First-principles data

amorphous Al₂O₃ surface with OH at an areal density of 7.2 nm⁻², C atom (bonded to O and 2 C; C-O 1.25 Å, C-C 1.39 to 1.54 Å) of intact adsorbed hexafluoroacetylacetone (enol), adsorbed at an areal density of 0.90/nm² | r2SCAN on r2SCAN+rVV10 geometries (remark: one small patch, and a learned potential made the glass; the surface is metastable, as it has a lower form; less sure, as electrons probably drifted into a level that the hole pulls down) | Bader charge on C in the core-hole state, including the charge of the hole: -0.27 e | change in adsorbate Bader electron population from the ground state to the core-hole state (overestimates electron transfer): 0.32
amorphous indium gallium zinc oxide with an atomic ratio of In:Ga:Zn = 5:1:6, Zn atom (bonded to 5 O; 3.23 Å from the defect) at interstitial H (charge -1; as H on metal; nearest metals In at 1.9 Å, In at 1.9 Å, In at 2.8 Å, Zn at 3.0 Å and Zn at 3.2 Å) | HSE06 on r2SCAN geometries (remark: such values missed their lab check; a learned potential made the glass; usually not the lowest form at this charge) | ⁶⁷Zn C_Q: -20.1 MHz
gas-phase dissociative electron attachment e⁻ + InH2Et → InH2 + C2H5⁻ | r2SCAN-D4//ωB97X-D3(BJ) (remark: not checked against measurements) | reaction threshold energy from thermochemistry at 0 K: 2.64 eV
the gas-phase dissociative ionization e⁻ + CrO2F2 → CrOF2 + O⁺ + 2 e⁻ | B2GP-PLYP-D3(BJ)//ωB97X-D3(BJ) (remark: not checked against measurements; the double hybrid and the other functionals disagree; spin-contaminated) | reaction threshold energy from thermochemistry at 0 K: 19.69 eV
amorphous indium gallium zinc oxide with an atomic ratio of In:Ga:Zn = 1:4:1, O atom (neighbours Ga at 1.84 Å (which has 5 O), Ga at 2.09 Å (6 O), In at 2.20 Å (5 O), Ga at 2.25 Å (4 O); 2.43 Å from the defect) at an O vacancy (charge 0; the missing O was bonded to 3 Ga; nearest metals Ga at 1.5 Å, Ga at 1.7 Å, Ga at 2.3 Å, Ga at 3.1 Å and Zn at 3.1 Å) | r²SCAN (remark: not checked against measurements; a learned potential made the glass; with the core hole its sign may differ) | ΔE_B(O 1s, initial state) with respect to the pristine-film O average: 0.07 eV | initial-state O 1s core-level binding energy shift relative to the same atom in the defect-free structure: 0.55 eV
Si2N2O (space group Cmc21), vacancy of Si, charge -3, spin 1/2, about C1 symmetry, nucleus: Si with 3 N at 1.63 to 1.77 Å and 1 O at 1.65 Å, 3.01 Å from the atom with the most spin | HSE | spin density integrated over the atom's Voronoi cell: -0.003 electrons | atomic s spin population ρ_s (PAW sphere): -0.001 electrons | site-projected net spin of p character (PAW sphere): -0.002 electrons
a-SiO₂ slab with 4.1 surface OH per nm², reaction O-[C3H9Si]* + Mo(NMe2)4 → O-Mo(NMe2)3* + [C3H9Si]NMe2 (Mo(NMe2)4 = tetrakis(dimethylamido)molybdenum) at a full inhibitor layer of (dimethylamino)trimethylsilane (bound by SiMe3(NMe2) + H* → SiC3H9* + C2H7N; 2.8 per nm²), less one molecule per cell,, 1.45 nm² supercell | rev-vdW-DF2//r2SCAN+rVV10 (remark: not checked against measurements; from a constrained structure, not a true saddle; one patch of a glass that a learned potential made; the slab has a lower form) | apparent activation energy relative to the separated reactants: 1.89 eV | surface reaction barrier starting from the adsorbed state: 2.43 eV
amorphous In-Zn oxide (In:Zn = 1:3), O atom (bonded to 1 In and 4 Zn at 1.99 to 2.31 Å), defect-free, quenched sample 3 | HSE06 on r2SCAN geometries (remark: such values missed their lab check; a learned potential made the glass) | C_Q(¹⁷O): -1.25 MHz
OSG (SiCOH) with one methyl group per Si atom (modeled as Si₂₂C₂₂O₃₃H₆₆), one Ar atom, transition state with closest guest–host pair Ar···H at 2.67 Å, in one cell's bottleneck centred 1.81 Å from the nearest atom of the glass without the guest | r2SCAN+rVV10 (remark: the glass is a bond-switching model; the top is approximate, as no saddle converged) | Bader atomic charge Q(Ar): -0.01 e | maximum atomic displacement of the glass: 1.76 angstrom | distortion energy of the glass matrix: 0.31 eV
initially bare anatase TiO2(101), after replacing 5.2 O per nm² by 2 F each, 1.16 nm² cell | r2SCAN+rVV10 (remark: from a provisional projection) | mean F-Ti ICOHP for added F bonded to 2 Ti: -3.29 eV | ⟨ICOBI⟩(F–Ti), added F, CN_Ti = 2: 0.40
Al (space group Fm3̄m, cubic), Hf solute substituting for Al at the 60° dislocation with Burgers vector 1/2⟨110⟩, b = 1/2⟨110⟩, line direction ⟨110⟩, slip plane (111), defect spacing of 8.5 Å along the line | GGA-PBEsol | nearest-neighbor distance of Hf at the dislocation core: 2.78 angstrom | net charge of Hf at the dislocation core from Löwdin population analysis: 0.08 e | distance r from the core center, most stable site: 2.8 angstrom | ΔV/V (Voronoi) of its most favorable site in the clean core: 8.2 %
beta-SiC, substitutional Au impurity at the Si site | DD-RSH-CAM | d_min(Au–C), q = +2: 2.09 angstrom | displacement of Au from the lattice site in charge state +2: 0.02 angstrom | d_min(Au–C), q = +1: 2.10 angstrom | displacement of Au from the lattice site in charge state +1: 0.01 angstrom | d_min(Au–C), q = 0: 2.13 angstrom | displacement of Au from the lattice site in charge state 0: 0.01 angstrom